Calculated properties

crystal  case  theory  remark  shortest bond length C-O [Å]  longest bond length C-O [Å]  bond length C-C (to the surface) [Å]  height above the adsorbate-free surface's top heavy atom [Å]
amorphous SiO2 surface with Si-CH3 species at an areal density of 4.1 nm⁻²  C atom (in CO2; bonded to 2 O, and to C of the surface) of reacted CO2 (turned into C2H3O2 (with CH3 from the slab, on Si)), surface concentration Γ = 0.69 nm⁻²  r2SCAN+rVV10  one small patch, and a learned potential made the glass; other products may be lower  1.20  1.37  1.49  -0.2